Simulation summary

TlVCl6 (R-3) by r2SCAN+rVV10 -> electron DOS mass m_de 2.7 m_0, effective conduction band density of states (300 K) 1.1e+20 per cm³, energy difference between the first and second conduction bands 0.09 eV, hole eff. mass 1.8 m_0, hole density-of-states effective mass 4.2 m_0, effective valence band density of states (300 K) 2.2e+20 per cm³
SrUF6 (Fm-3m) by r2SCAN+U -> electron DOS mass m_de 23 m_0, effective conduction band density of states (300 K) 2.9e+21 per cm³, separation between the lowest conduction band and the next one of the same spin 0.00 eV, separation between the spin-up and spin-down conduction band minima 0.63 eV, hole density-of-states effective mass 23 m_0, effective valence band density of states (300 K) 2.8e+21 per cm³
CsZnBe3F9 (P-6c2) by r2SCAN meta-GGA -> electron DOS mass m_de 0.61 m_0, effective conduction band density of states (300 K) 1.2e+19 per cm³, energy difference between the first and second conduction bands 1.20 eV, hole eff. mass 24 m_0, hole density-of-states effective mass 24 m_0, effective valence band density of states (300 K) 2.9e+21 per cm³
PaHTe2 (R3m) by r2SCAN+rVV10 -> electron DOS mass m_de 8.5 m_0, effective conduction band density of states (300 K) 6.3e+20 per cm³, energy difference between the first and second conduction bands 0.19 eV, hole eff. mass 0.98 m_0, hole density-of-states effective mass 3.4 m_0, effective valence band density of states (300 K) 1.6e+20 per cm³